DFT results

crystal & space group & case & method & highest long-lived on-site d-electron moment in the paramagnetic (PM) phase [μ_B] & largest instantaneous d-electron local moment [μ_B] \\
\hline
dicobalt germanide (Co$_2$Ge) & P4/nmm & neutral Ge-on-Co antisite (9-fold site), supercell size: 24 atoms & PBEsol+DMFT & 0.464 & 1.468 \\